| Compound | Case | Functional | Remark | Result |
|---|---|---|---|---|
| the reaction Rh(C2H4)2(Cp)* + O* → Rh(cyclo[CCHCHCHCH])(C2H4)2* + OH* on Rh(100) | - | harmonic transition-state theory on RPBE//rev-vdW-DF2 | an adsorbate's ring lies on the surface, and has nearly left its metal | log10 of the site-normalized forward rate constant in s⁻¹ at unit coverages, 200 °C 1.6; log10 of the site-normalized forward rate constant in s⁻¹ at unit coverages, 300 °C 3.4; log10 of the site-normalized forward rate constant in s⁻¹ at unit coverages, 400 °C 4.7; log10 of the reverse rate constant in s⁻¹ at 300 °C, per site at unit coverages -3.4 |
| reaction RuCp2* → Ru(cyclo[CCHCHCHCH])(Cp)* + H* on Ru(10-15) precovered with 8.9 NH per nm² | 1.69 nm² cell | harmonic transition-state theory on optB88-vdW//rev-vdW-DF2 | the same calculation in rev-vdW-DF2 missed its lab check on clean surfaces' barriers; may be too fast, as any rise to the separated fragments isn't counted | lg(k_fwd/s⁻¹) at 200 °C 6.3; lg(k_fwd/s⁻¹) at 300 °C 7.4; lg(k_fwd/s⁻¹) at 400 °C 8.2 |
| the reaction RhCl* → Rh* + Cl* on Si-terminated MnP-type RhSi(011) (axes b < a < c) precovered with 7.6 Cl per nm² | 1.58 nm² cell | harmonic transition-state theory on optB88-vdW//rev-vdW-DF2 | the same calculation in rev-vdW-DF2 missed its lab check on clean surfaces' barriers; the surface itself rearranges; the layer rearranges into a higher form than its reference, and a lower one may exist; the barrier may be too high, as the path starts above the reactants' lowest state; no saddle, and the path may rise further; may be too fast, as any rise to the separated fragments isn't counted | lg(k_fwd/s⁻¹) at 200 °C -14.7; lg(k_fwd/s⁻¹) at 300 °C -9.9; lg(k_fwd/s⁻¹) at 400 °C -6.6 |
| the reaction Co(Cp)* + H* → Co* + CpH* on Co/Si-terminated CoSi2(110) | - | harmonic transition-state theory on RPBE//rev-vdW-DF2 | the saddle is only one stage's, and another may be higher; DFT didn't follow the whole path | log10 of the site-normalized forward rate constant in s⁻¹ at unit coverages, 200 °C 6.0; log10 of the site-normalized forward rate constant in s⁻¹ at unit coverages, 300 °C 7.5; log10 of the site-normalized forward rate constant in s⁻¹ at unit coverages, 400 °C 8.5; log10 of the reverse rate constant in s⁻¹ at 300 °C, per site at unit coverages 1.7 |
| (CH3)3CNH2* → (CH3)3CNH* + H* on Mo(110) precovered with 5.3 I/nm² | 1.12 nm² cell | harmonic transition-state theory on RPBE//rev-vdW-DF2 | the layer rearranges into a higher form than its reference, and a lower one may exist; may be too fast, as any rise to the separated fragments isn't counted; the reactant is unbound in this method, so this means little | lg(k_fwd/s⁻¹) at 200 °C 2.7; lg(k_fwd/s⁻¹) at 300 °C 4.5; lg(k_fwd/s⁻¹) at 400 °C 5.8 |
| SiHCl3(ads) → SiCl3(ads) + H(ads) on TiSi2(111) (C54 phase, Si termination, I precoverage 5.9 nm⁻²) | 1.36 nm² cell | harmonic transition-state theory on RPBE//rev-vdW-DF2 | the layer has a lower arrangement that the search missed; the barrier may be too high, as the path starts above the reactants' lowest state; the surface itself rearranges; the layer rearranges into a higher form than its reference, and a lower one may exist; may be too fast, as any rise to the separated fragments isn't counted; the reactant is unbound in this method, so this means little | lg(k_fwd/s⁻¹) at 200 °C -15.9; lg(k_fwd/s⁻¹) at 300 °C -11.2; lg(k_fwd/s⁻¹) at 400 °C -7.9 |
| Ir(acac)2 + O → Ir(acac) + CH3C(O)2CHC(CH3)O, all adsorbed on Ir(100) | acac: acetylacetonate | harmonic transition-state theory on optB88-vdW//rev-vdW-DF2 | the same calculation in rev-vdW-DF2 missed its lab check on barriers; the saddle is only one stage's, and another may be higher; the barrier may be too low, as DFT didn't follow the whole path; the barrier may be far too high, as the path may not begin at the reactant's lowest pose; DFT didn't follow the whole path; the saddle is mainly another motion than the bond's breaking | log10 of the site-normalized forward rate constant in s⁻¹ at unit coverages, 200 °C -1.0; log10 of the site-normalized forward rate constant in s⁻¹ at unit coverages, 300 °C 1.4; log10 of the site-normalized forward rate constant in s⁻¹ at unit coverages, 400 °C 3.0; log10 of the reverse rate constant in s⁻¹ at 300 °C, per site at unit coverages 4.1 |
| the reaction Hf(NH2)CpCl3* → Hf(HCl)Cp(NH)Cl2* on Hf/N-terminated HfN(100) | - | harmonic transition-state theory on rev-vdW-DF2 | this method missed its lab check on barriers; the path's real top is probably higher; probably too high; only an estimate, as no saddle converged | lg(k_fwd/s⁻¹) at 200 °C -11.4; lg(k_fwd/s⁻¹) at 300 °C -6.8; lg(k_fwd/s⁻¹) at 400 °C -3.6 |
| CH2C(CH2)NH(ads) → CH2C(CH2)N(ads) + H(ads) on Al/Cu-terminated η2-CuAl(001) in the b < c < a axis setting | - | harmonic transition-state theory on optB88-vdW//rev-vdW-DF2 | the same calculation in rev-vdW-DF2 missed its lab check on barriers | lg(k_fwd/s⁻¹) at 200 °C -2.6; lg(k_fwd/s⁻¹) at 300 °C 0.3; lg(k_fwd/s⁻¹) at 400 °C 2.2; log10 of the reverse rate constant in s⁻¹ at 300 °C, per site at unit coverages 1.5 |
| Si3H8* dissociation into SiH3SiH2SiH2* and H* on the Si-terminated (112) surface of tetragonal MoSi2 with 5.6 preadsorbed I atoms per nm² | 1.24 nm² cell | harmonic transition-state theory on RPBE//rev-vdW-DF2 | the surface itself rearranges; the barrier may be far too high, as the path may not begin at the reactant's lowest pose; the layer rearranges into a higher form than its reference, and a lower one may exist; the search may have missed a lower arrangement of the layer; the reactant is unbound in this method, so this means little | lg(k_fwd/s⁻¹) at 200 °C -8.8; lg(k_fwd/s⁻¹) at 300 °C -5.1; lg(k_fwd/s⁻¹) at 400 °C -2.5 |
| the reaction cyclo[CH(SiI2)CHCHCHCH]* → cyclo[CH(SiI)CHCHCHCH]* + I* on Si/Ti-terminated Ti5Si3(0001) | - | harmonic transition-state theory on rev-vdW-DF2 | this method missed its lab check on barriers; the surface itself rearranges; the program warned about an electronic state | lg(k_fwd/s⁻¹) at 200 °C 6.0; lg(k_fwd/s⁻¹) at 300 °C 7.2; lg(k_fwd/s⁻¹) at 400 °C 8.0 |
| NH3(ads) → NH2(ads) + H(ads) on Al/Cu-terminated θ-CuAl2(101) | - | harmonic transition-state theory on RPBE//rev-vdW-DF2 | - | lg(k_fwd/s⁻¹) at 200 °C 3.8; lg(k_fwd/s⁻¹) at 300 °C 5.3; lg(k_fwd/s⁻¹) at 400 °C 6.5; log10 of the reverse rate constant in s⁻¹ at 300 °C, per site at unit coverages 2.8; base-10 logarithm of the reactive sticking coefficient at 300 °C -6.5 |